Simulation summary

According to transition-state theory on r²SCAN+rVV10, the reaction WCl4* + H2 → WHCl3* + HCl on OH-terminated a-HfO₂ (6.7 groups/nm²) with WCl₅ dissociatively chemisorbed as WCl₄* + Cl* (1.19 nm² supercell, gas pressure 10 Pa) (remark: not checked against measurements; one patch of a glass that a learned potential made) has an Arrhenius activation energy Ea with the adsorbed state as initial state, T = 250 °C of 1.17 eV, a log₁₀ of the Arrhenius prefactor for the surface reaction starting from the adsorbed state, in s⁻¹, at 250 °C of 10.6, a log10 of the rate constant from the adsorbed state in s⁻¹ at 250 °C of -0.6, a log10(k_rev/s⁻¹) at 250 °C of 10.3, an activation energy from the local Arrhenius slope for gaseous product desorption at 250 °C of 0.42 eV and a log10 of the frequency factor for desorption of the gaseous product in s⁻¹ at 250 °C of 15.0.